First-principles data

Calculations on the P_C defect (next to 3 H) in H6NC2OCl (space group P21/m) (1 in 8) with HSEsol yield a computed widest gap near the Fermi level of 3.159 eV, a computed gap between filled and empty levels of 2.027 eV, a net spin moment of the cell of 1 μB and a largest spin moment on one atom of 0.235 μB.
Calculations on the Sc2W2C3 (001) surface (space group C2/m) (15.5 Å film) with r2SCAN+SOC yield a density of states within about 0.2 eV of the Fermi level of 0.436 states/eV per atom.
Calculations on the (110) surface of CoAgAl2 (space group Fm-3m) (8.5 Å film) with PET-OMat-S (machine-learned potential) yield a surface energy of 0.9 J/m².
Calculations on the BaVRuO6 (11-20) surface (space group P312) (5.1 Å film) with HSE (remark: not the ground state) yield a largest spin moment on one atom of 0.462 μB.
Calculations on ordered Ba0.75Ca0.25Te (space group Cmmm) with HLE17 yield a hole mass (harmonic mean over directions) of 0.511 m_e.
With BLYP+D3, we obtain for the BaAl2Te4 (100) surface (space group P4/nbm) (8.4 Å film) (remark: doubtful: it includes the strain energy of another functional's geometry) a surface energy of 0.4 J/m².
With GGA-PBEsol, we obtain for a neutral Mo-on-Ti antisite in Ti2MoAu (space group P4/mmm) (32-atom cell) a density of states within about 0.4 eV of the Fermi level of 0.851 states/eV per atom.
With GW (G0W0@r2SCAN), we obtain for a neutral O vacancy (site 8 of 8) in Cd4Sn5GeO16 (space group P-1) (26-atom cell) a computed widest gap near the Fermi level of 2.203 eV and a computed gap between filled and empty levels of 2.203 eV.
Calculations on the ordered In0.6Al0.4P0.8As0.2 (010) surface (space group Imm2) (6.1 Å film) with HSE yield a computed band gap of 0.8 eV.
Calculations on a neutral Ga vacancy (8-fold site) in MnCo4Ga3 (space group Pmmm) (32-atom cell) with optPBE-vdW yield a density of states within about 0.4 eV of the Fermi level of 0.896 states/eV per atom, a spin polarisation near the Fermi level of 13.61 %, a net spin moment of the cell of 18.26 μB and a largest spin moment on one atom of 3.050 μB.
With SevenNet-l3i5 (machine-learned potential), we obtain for the BeGeN2 (010) surface (space group Pna21) (8.9 Å film) a surface energy of 2.0 J/m².
Calculations on the Cd_In defect in Ag7In (space group Fm-3m) (1 in 4) with r2SCAN+rVV10 yield a density of states within about 0.4 eV of the Fermi level of 0.245 states/eV per atom.
With r²SCAN, we obtain for the ordered Mg0.25Zn0.75O (100) surface (space group I4/mmm) (10.6 Å film) an ionization energy of 4.9 eV.
With optB86b-vdW, we obtain for Sb substituting for Ge (site 2 of 2) in Ge2Bi2Te5 (space group R3m) (1 in 8) (remark: doubtful: it includes the strain energy of another functional's geometry) a substitution energy of 0.4 eV.
With HSE, we obtain for the Mo2CoNi2Si4 (10-10) surface (space group P-3m1) (6.5 Å film) (remark: doubtful: it includes the strain energy of another functional's geometry) a surface energy of 1.9 J/m².
With GGA-PBEsol, we obtain for the Va_Ge⁰ defect (next to 4 Si) in ordered Si0.5Ge0.25Sn0.25 (space group Pmm2) (32-atom cell) a density of states within about 0.4 eV of the Fermi level of 0.202 states/eV per atom.
Calculations on ordered SrGa1.5Al0.5 (space group P-6m2) with HSE yield a density of states within about 0.4 eV of the Fermi level of 0.318 states/eV per atom.
With PET-MAD-S 1.6 (machine-learned potential), we obtain for the Va_Ba⁰ defect (12-fold site) in Ba2SrMg (space group P4mm) (32-atom cell, from the pure elements) a formation energy of 0.8 eV.
With HSE, we obtain for a neutral W-on-Zr antisite in Zr2WMo3 (space group R-3m) (24-atom cell, from the pure elements) (remark: doubtful: it includes the strain energy of another functional's geometry) a formation energy of 1.8 eV.
With MACE-MPA-0 (machine-learned potential), we obtain for Ba3Au4 (space group Immm) (remark: without LO-TO splitting) a highest zone-center phonon of 106 cm⁻¹.
Calculations on the (100) surface of Pb4STe3 (space group C2/m) (7.3 Å film) with LDA yield a surface energy of 0.7 J/m².
With GW (G0W0@r2SCAN), we obtain for S substituting for Se (3-fold site) in Cs2BaCd2Se4 (space group C2/m) (1 in 12) a computed widest gap near the Fermi level of 2.688 eV and a computed gap between filled and empty levels of 2.688 eV.
Calculations on the (10-10) surface of Sc3NiGa3Ge2 (space group P-62m) (17.2 Å film) with LDA yield a density of states within about 0.2 eV of the Fermi level of 0.455 states/eV per atom.
Calculations on the ThCrS3 (100) surface (space group Pnma) (3.5 Å film) with r²SCAN (remark: not the ground state) yield a surface energy of 0.6 J/m².